DFT results

When Al$_2$Si$_2$O$_5$(OH)$_4$ in #9 is calculated with r2SCAN+rVV10, the average Bader volume per Al atom is 3.2 Å3, the average Bader volume per H atom is 2.3 Å3, the average Bader volume per Si atom is 2.7 Å3 and the average Bader volume per O atom is 15.5 Å3.